BiLaO₆Sc₂ (Cc); r2SCAN; electron effective mass: 0.68 electron masses
CsH₆RuY (F-43m); HSE06 (remark: doubtful); electron effective mass: 1.82 electron masses
CdMnS2 (Pmm2); r2SCAN (remark: not the ground state); electron effective mass: 0.15 electron masses
F₈MgZn₃ (Immm); PBEsol; electron effective mass: 0.46 electron masses
Hg3Se2Te (C2); PBEsol+SOC (remark: doubtful: the gap is so narrow that the bands may be inverted); electron effective mass: 0.45 electron masses
MgPbSe2 (P-3m1); PBEsol; electron effective mass: 0.26 electron masses
CaAg2S2 (P-3m1); PBEsol; electron effective mass: 0.15 electron masses
CdO₄Zn₃ (P-4m2); TASK; electron effective mass: 0.22 electron masses
CsNa₄Rb₃Se₂Te₂ (I4mm); PBEsol; electron effective mass: 0.22 electron masses
BaCaSe₄Sr₂ (Cmmm); PBEsol (remark: doubtful); electron effective mass: 0.39 electron masses
SrSiO3 (P212121); PBEsol; electron effective mass: 0.43 electron masses
Ba₂AlTaO₆ (barium aluminum tantalate) (Fm-3m); HSEsol; electron effective mass: 0.78 electron masses
BrCl₅Rb₂Ti (I4mm); r2SCAN (remark: doubtful); electron effective mass: 2.56 electron masses
Sc2InAlN4 (R-3m); LDA; electron effective mass: 0.51 electron masses
Ge₅N₈Zr (R-3m); AM05; electron effective mass: 0.19 electron masses
As₃Mg₄Sb₅ (P1); PBEsol; electron effective mass: 0.46 electron masses